Calculated properties

trigonal CMo2 in P-3m1, +1.5% biaxial strain in the (10-10) plane; PET-OMAD-S (machine-learned potential); strain-induced change in total energy 7.640 meV atom⁻¹; average in-plane stress (σ_xx + σ_yy)/2 (tensile > 0) 6.610 GPa
rhombohedral Hg2SSe4Zn3 in R3m, +3.6% biaxial strain in the (11-20) plane, other dimensions held; Stillinger-Weber (force field); strain-induced change in total energy 28.24 meV atom⁻¹; average in-plane stress (σ_xx + σ_yy)/2 (tensile > 0) 4.936 GPa
zinc-blende GaSb in F-43m, +1.5% shear strain between [110] and [001]; AM05; strain-induced change in total energy 0.747 meV atom⁻¹; τ 0.572 GPa
tetragonal Ga2GeTe in I-42d, +3% biaxial strain in the (001) plane, other dimensions held; PET-OMat-S (machine-learned potential); strain-induced change in total energy 13.80 meV atom⁻¹; average in-plane stress (σ_xx + σ_yy)/2 (tensile > 0) 2.490 GPa
2H-tungsten telluride, +1.6% biaxial strain in the (0001) plane; r2SCAN+rVV10; strain-induced change in total energy 6.420 meV atom⁻¹; average in-plane stress (σ_xx + σ_yy)/2 (tensile > 0) 2.447 GPa
SnSi2 in I-4m2, -1% biaxial strain in the (001) plane; LDA; strain-induced change in total energy 1.912 meV atom⁻¹; average in-plane stress (σ_xx + σ_yy)/2 (tensile > 0) -1.293 GPa
orthorhombic Cd3Mg2S5 in Imm2, -1% biaxial strain in the (100) plane; r2SCAN+D3(BJ)-ATM; strain-induced change in total energy 1.366 meV atom⁻¹; average in-plane stress (σ_xx + σ_yy)/2 (tensile > 0) -0.907 GPa
NaZn2GaO4 in I-42m, +2% biaxial strain in the (110) plane, other dimensions held; r2SCAN; strain-induced change in total energy 7.757 meV atom⁻¹; average in-plane stress (σ_xx + σ_yy)/2 (tensile > 0) 4.903 GPa
orthorhombic BaCu3O4 in Cmmm, +3% biaxial strain in the (010) plane; PET-OMat-S (machine-learned potential); strain-induced change in total energy 11.61 meV atom⁻¹; average in-plane stress (σ_xx + σ_yy)/2 (tensile > 0) 3.872 GPa
Mg2Hg2SSe3 in P3m1, -1% biaxial strain in the (10-10) plane; PET-OMAD-S (machine-learned potential); strain-induced change in total energy 0.971 meV atom⁻¹; average in-plane stress (σ_xx + σ_yy)/2 (tensile > 0) -0.595 GPa
trigonal HgMgSe3Zn in P3m1, -3% biaxial strain in the (11-20) plane, other dimensions held; r2SCAN+D4; strain-induced change in total energy 19.07 meV atom⁻¹; average in-plane stress (σ_xx + σ_yy)/2 (tensile > 0) -4.142 GPa
monoclinic GaInSSe in Cm, -2.25% biaxial strain in the (001) plane; LDA (remark: doubtful: it relaxed to a cell whose proportions differ from the given one's by over 8%); strain-induced change in total energy 5.484 meV atom⁻¹; average in-plane stress (σ_xx + σ_yy)/2 (tensile > 0) -1.762 GPa